Computed values

Formula, System, Method, Remark, Result
an adlayer of C6H6 on Ru(10-11), 1.59 nm² cell, optB88-vdW//rev-vdW-DF2, "not checked against measurements; a forced packing, past saturation", mean adsorption energy per adsorbate (negative if bound) (3.2 per nm²) -1.41 eV
AlF adsorbed on Mo(111), A = 1.2 nm², r²SCAN+rVV10//rev-vdW-DF2, not checked against measurements, mean adsorption energy per adsorbate (negative if bound) (13.3 per nm²) -3.49 eV
an adlayer of PF3 on Ir(111), 1.03 nm² cell, r²SCAN+rVV10//rev-vdW-DF2, -, mean adsorption energy per adsorbate (negative if bound) (6.8 per nm²) -1.87 eV
NO adsorbed on Rh(111), A = 1.01 nm², optB88-vdW//rev-vdW-DF2, lies above a mixture of thinner and denser layers in rev-vdW-DF2, mean adsorption energy per adsorbate (negative if bound) (13.9 per nm²) -1.99 eV
"(110) facet of CoSi2, Co/Si-terminated, with adsorbed NH3", A = 1.21 nm², RPBE//rev-vdW-DF2, not checked against measurements; at best metastable in rev-vdW-DF2; the program warned about an electronic state, mean adsorption energy per adsorbate (negative if bound) (6.6 per nm²) 0.07 eV